Computed values

cubic intermetallic GdIn3 [Pm-3m, cubic]
functional: vdW-DF2
remark: in its own antiferromagnetic order
net magnetization: 0.0 μ_B/atom

C15 NbCr2 [Fd-3m, cubic]
functional: optB86b-vdW
net magnetization: 0.0 μ_B/atom

zircon-type yttrium chromate(V)
functional: PBE+D3
remark: D3 may have made this false
net magnetization: 0.2 μ_B/atom

cubic intermetallic GdRh [Pm-3m, cubic]
functional: RPBE
net magnetization: 3.5 μ_B/atom
measured: GdRh (phase not stated): saturation moment per atom = 3.3 μB (4.2 K)

alpha-Sm [R-3m]
functional: r2SCAN+D3
remark: in its own antiferromagnetic order; 4f moments left out
net magnetization: 0.0 μ_B/atom

rock-salt ferrous oxide
functional: vdW-DF-cx
remark: in its own antiferromagnetic order
net magnetization: 0.0 μ_B/atom

orthorhombic chromous chloride [Pnnm, orthorhombic]
functional: B3LYP
remark: in its own antiferromagnetic order
net magnetization: 0.0 μ_B/atom

ThMn12-type titanium beryllide
functional: revTPSS
net magnetization: 0.0 μ_B/atom